{"formula": "Li₂HgO₂", "sg": "I4/mmm", "xc": "r2SCAN, of the electrons alone", "double refraction": 0.148, "refraction index": 2.130}
{"formula": "lithium metavanadate", "sg": "C2/m", "xc": "r2SCAN, of the electrons alone, at long wavelengths", "double refraction": 0.450, "refraction index": 2.072}
{"formula": "Pb₃Te₂I₂", "sg": "C2/m", "xc": "r2SCAN, of the electrons alone", "double refraction": 0.749, "refraction index": 3.286}
{"formula": "vacancy-ordered double perovskite cesium hafnium chloride", "xc": "r2SCAN, of the electrons alone, at long wavelengths", "double refraction": 0.000, "refraction index": 1.698}
{"formula": "scandium thiophosphate", "sg": "P1̄", "xc": "r2SCAN, of the electrons alone", "double refraction": 0.465, "refraction index": 2.331}
{"formula": "sodium cadmium phosphate", "sg": "Pnma", "xc": "r2SCAN, of the electrons alone, at long wavelengths", "double refraction": 0.037, "refraction index": 1.668}
{"formula": "InSiTe₃", "sg": "R3̄", "xc": "r2SCAN, of the electrons alone, at long wavelengths", "double refraction": 0.649, "refraction index": 3.295}
{"formula": "LiIn₂Se₃I", "sg": "Cm", "xc": "r2SCAN, of the electrons alone, at long wavelengths", "double refraction": 0.107, "refraction index": 2.340}
{"formula": "Ba₂Cu₂HfSe₅", "sg": "C2/m", "xc": "r2SCAN, of the electrons alone, at long wavelengths", "double refraction": 0.409, "refraction index": 2.931}
{"formula": "zirconium nitride iodide", "sg": "I4̄m2", "xc": "r2SCAN, of the electrons alone, at long wavelengths", "double refraction": 0.315, "refraction index": 2.434}
{"formula": "KBeP", "sg": "P6₃/mmc", "xc": "HSE06, of the electrons alone, at long wavelengths", "double refraction": 0.504, "refraction index": 2.357}
{"formula": "PbLa₂S₄", "sg": "P222₁", "xc": "r2SCAN, of the electrons alone, at long wavelengths", "double refraction": 0.059, "refraction index": 2.928}
{"formula": "potassium hexafluoroantimonate", "sg": "R3̄", "xc": "r2SCAN, of the electrons alone, at long wavelengths", "double refraction": 0.014, "refraction index": 1.436}
{"formula": "NaCl", "sg": "F-43m", "xc": "r2SCAN, of the electrons alone, at long wavelengths", "double refraction": 0.000, "refraction index": 1.431, "measured": "NaCl (phase not stated): refractive index 1.544 (at 530 nm, 298 K, wavelength approximate)"}
{"formula": "sodium yttrium sulfide", "sg": "R3̄m", "xc": "r2SCAN, of the electrons alone, at long wavelengths", "double refraction": 0.253, "refraction index": 2.186}
{"formula": "CaPb₃Br₈", "sg": "R3̄m", "xc": "r2SCAN, of the electrons alone", "double refraction": 0.255, "refraction index": 2.035}